{"compound": "RbLi₂Bi", "space_group": "Pmmn, No. 59", "system": "on the lattice of CsLi2Bi", "method": "DFT-PBEsol", "remark": "doubtful: differences from other cells or methods may come from unequal k-meshes, smearings or other settings", "maximum zone-centre phonon frequency ω_max of the modelled cell [1/cm]": 371.1}
{"compound": "InAl₃As₄", "space_group": "Amm2, No. 38", "method": "DFT (LDA)", "average volume per atom [Å³/atom]": 23.5}
{"compound": "Sr₅CaGe₂O₂", "space_group": "I4/mmm, No. 139", "method": "hybrid DFT (HSE06)", "average volume per atom [Å³/atom]": 24.9}
{"compound": "CdAs2", "space_group": "I4122", "method": "hybrid DFT (HSE06)", "remark": "without LO-TO splitting", "top zone-centre optical mode [1/cm]": 265}
{"compound": "K₂BaSrI₆", "space_group": "R3, No. 146", "system": "-1% biaxial strain in the (0001) plane", "method": "DFT-PBEsol", "softest optical mode frequency at q = 0 (negative if unstable) [1/cm]": 23.25, "mean electronic dielectric constant ε_∞": 3.189, "n_∞ (orientational average)": 1.786, "Δn (n_e − n_o)": 0.004}
{"compound": "VCo₃Ga₂", "space_group": "Cmmm, No. 65", "method": "r2SCAN+rVV10", "average volume per atom [Å³/atom]": 11.6}
{"compound": "Ga5AgS8", "space_group": "F-43m", "method": "DFT-PBEsol", "formation energy from the elements [eV/atom]": -0.58}
{"compound": "Cd₂SnSiAs₄", "space_group": "I4̄2m, No. 121", "method": "MACE-MPA-0 (machine-learned potential)", "second-order elastic constant C44 [GPa]": 24.09, "Hill-averaged Poisson ratio": 0.361, "longitudinal sound velocity v_l (polycrystalline) [km/s]": 3.837, "polycrystalline shear wave velocity [km/s]": 1.788, "Debye temperature derived from elastic moduli [K]": 199.4}
{"compound": "Ca₄Bi₆O₁₃", "space_group": "Amm2, No. 38", "system": "at 15 GPa", "method": "DFT (r2SCAN)", "average volume per atom [Å³/atom]": 14.0}
{"compound": "RuAlCl6", "space_group": "R-3m", "system": "+2% uniaxial strain along [0001]", "method": "rVV10", "remark": "not the ground state", "average volume per atom [Å³/atom]": 30.4}
{"compound": "Hf₂MoC₃", "space_group": "P3̄m1, No. 164", "method": "DFT-PBEsol", "average volume per atom [Å³/atom]": 11.4}
{"compound": "Mg₃CdAt₈", "space_group": "I4̄2m, No. 121", "method": "rVV10", "effective mass of electrons [mₑ]": 0.17}